Calculated properties

compound & space group & system & theory & remark & result \\
\hline
a regular Ga-O bond near the interface of amorphous Al2O3 on amorphous InGaZn4O7 & - & 0.3 Å into the amorphous InGaZn4O7 from interface 1, total charge 0, reaction: Ga-O + H2 → Ga-H + H-O & HISS & one path at one site in one model; an end point may not be fully relaxed; the products have a lower arrangement; not checked against measurements & final-state energy relative to the isolated neutral site and gas-phase H2 1.90 eV \\
isolated neutral Cs–Re diatomic system & - & classical trajectories on the repulsive branch of the lowest potential curve found, Cs impinging on stationary Re, laboratory impact energy & scalar-relativistic r²SCAN & not checked against measurements & nuclear stopping cross-section ε_n at an incident energy of 171 eV 486 eV Å²; nuclear stopping cross-section ε_n at an incident energy of 514 eV 952 eV Å²; nuclear stopping cross-section ε_n at an incident energy of 1714 eV 1830 eV Å²; nuclear stopping cross-section ε_n at an incident energy of 5141 eV 3080 eV Å² \\
interstitial Cu at the Σ5 (310)[001] symmetric tilt grain boundary in diamond-cubic Si & - & most stable interstitial site, charge 0, one solute atom per 0.94 nm² & r2SCAN & not checked against measurements & impurity segregation energy, bulk Si interstitial site as zero (negative = exothermic segregation) -0.37 eV \\
tetragonal rutile SnO2 & - & defect pair of oxygen-site fluorine and an oxygen vacancy defect (F_O–Vac_O), most favourable atomic arrangement for each defect charge & DD-r²SCAN & the pair may not be bound; not checked against measurements & relaxation volume in charge state +3 with the Fermi level at the valence band maximum 1.9 Å3; ΔV_rel (q = +3, E_F = E_C) 27.8 Å3; linear strain dependence of the formation energy under in-plane biaxial tension on (001), defect charge +3, Fermi level pinned at the valence band edge 44 meV/%; strain sensitivity of the defect formation energy under [100] uniaxial tensile stress, signed minimum over orientations (q = +3, Fermi level at VBM) 6 meV/%; max. dE_f/dε over orientations (uniaxial stress ∥ [100], tensile ε > 0, q = +3, E_F = E_VBM) 11 meV/% \\
the gas-phase dissociation Sn(SH)3 → Sn(SH)2 + SH & - & - & B2GP-PLYP-D3(BJ)//ωB97X-D3(BJ) & not checked against measurements & bond dissociation energy (BDE) at 0 K 1.19 eV \\
an O vacancy holding two H in amorphous InGaZnO4 (cooled at 270 K/ps) & - & - & HISS & a learned potential made the glass; not checked against measurements & standard deviation of the (+2/0) charge transition level over sites 0.13 eV; standard deviation of the (+2/0) charge transition level over sites, after any downhill hop in each charge state 0.10 eV \\
ordered Hf0.5Zr0.5O2 & Pc & hafnium-site tungsten (W_Hf), total magnetization (μB): 3 for q = -1, 2 for q = -2 & HISS & one charge is never the lowest (negative U); from an extrapolated curve; such barriers missed their lab check, and real ones can be far lower & electron capture barrier E_b (classical, CCD, initial charge state q = -1) 0.07 eV; nonradiative electron capture barrier in the Marcus approximation, charge state -1 before capture 0.08 eV \\
anatase TiO2 & - & argon interstitial (Ar_i) & HSE06 & the carriers may be the host's own; a lower state may be missing; the guest may have taken a host atom's site; this method missed its lab check & most positive stable charge 2 e \\
monoclinic (P21/c) HfO2 with La on 3.12% of the cation sites and Nb on 3.12% of the cation sites & - & stress-free, one quasi-random Hf30LaNbO64 cell & PBEsol & not checked against measurements & smallest of the three pseudocubic lattice parameters 5.113 Å; second-longest pseudocubic lattice parameter 5.192 Å; largest pseudocubic lattice parameter 5.278 Å \\
first transition state in the aqueous cleavage of the Si-Br bond of SiH2(SiH3)-Br (a cluster model of silicon after a halogen's etch) by HF & - & 3 further explicit waters, etchant at 1 mol/L, associative path; at this point: Si-F forms and 2 H transfers & ωB97M-V/SMD//B3LYP-D4 & - & WBI of the Si–Br bond to the leaving group 0.79; partial charge on the central Si from IAO population analysis 0.56 e; IAO atomic charge on the departing Br atom -0.41 e; Wiberg bond index of the forming Si–F bond 0.10 \\
NH2 adsorbed on Rh(111) precovered with 7.0 Cl per nm² & - & 1.01 nm² cell & rev-vdW-DF2 & - & sum of net atomic Bader charges over the adsorbate -0.13 e; adsorption-induced work function change -0.01 eV; highest harmonic vibrational frequency of the adsorbate 3360 cm^-1 \\
Ba-doped SrTiO3 perovskite (3 Ba replacing Sr per 4 f.u.) & - & lowest arrangement found, (001) film clamped to the lattice of SrMoO3, space group Pm & r²SCAN+rVV10 & not checked against measurements; for one orientation of the dopants & maximum oxygen offset with respect to its site in the ideal structure 0.05 Å \\
YPd2Ge & Pnma & r2SCAN structure, axes c < b < a & r2SCAN & - & product of bulk resistivity and electron mean free path for current along a, with constant mean free path 34.7 ×10⁻¹⁶ Ω m²; b-axis ρ₀λ figure of merit in the constant-mean-free-path approximation 22.8 ×10⁻¹⁶ Ω m²; product of bulk resistivity and electron mean free path for current along c, with constant mean free path 48.8 ×10⁻¹⁶ Ω m²; constant-mean-free-path ρλ (harmonic mean over the three principal axes) 32.2 ×10⁻¹⁶ Ω m² \\
hexagonal 2H-WS2 (P63/mmc) with W sites 3.12% occupied by Ta (5.7×10²⁰ dopants/cm³) & - & bulk layered material, ordered neutral dopants, lattice constants fixed at pristine r2SCAN+rVV10 values, SOC neglected & r²SCAN on r²SCAN+rVV10 geometries & not checked against measurements & hole Fermi energy measured down from the top of the valence band 0.325 eV; E_C − E_F 1.439 eV \\
SiF3I adsorbed on Si-terminated CoSi2(111) & - & - & detailed balance with unit sticking on r²SCAN+rVV10//rev-vdW-DF2 & the same calculation in rev-vdW-DF2 missed its lab check on binding energies & log10 of the rate constant for desorption in s⁻¹ at 200 °C 13.0; log10 of the rate constant for desorption in s⁻¹ at 300 °C 13.4; log10 of the rate constant for desorption in s⁻¹ at 400 °C 13.7 \\
Al(N(CH3)2)2(Me-amd)* → Al(N(CH3)2)(Me-amd)* + N(CH3)2* on the Al/Sc-terminated Al3Sc(111) surface & - & Me-amd: N,N'-dimethylacetamidinate & rev-vdW-DF2 & this method missed its lab check; the barrier may be too low, as DFT didn't follow the whole path & E_TS − E_IS, with the adsorbed reactant as initial state 0.36 eV; E_TS relative to the gas-phase reactant -1.47 eV \\